formula	system	theory	remark	isotropic ¹⁷⁷Hf hyperfine coupling a [MHz]	axial ¹⁷⁷Hf hyperfine coupling b (A∥ = a + 2b) [MHz]
m-HfO₂	La–F defect pair (La_Hf–F_O), charge +1, spin 1/2, on the O site with 3 Hf at a mean 2.08 Å, about C1 symmetry, nucleus: Hf with 7 O at 2.02 to 2.28 Å, 3.92 Å from the atom with the most spin	DD-PBE0 on HSE06 geometries	the isotropic part lacks core polarization	3.97	3.33